Calculated properties

CaNi5GeSi2 [Cmcm] was studied in r2SCAN, where its calculated density equals 6.13 g cm⁻³, its energy above the lowest-energy combination of other phases equals -2 meV/atom, its cohesive energy equals 4.84 eV per atom and its density of states at the Fermi energy equals 0.44 per eV per atom.

Within r2SCAN, GdCl [R-3m] is found to have a volume per atom of 29.5 Å^3/atom.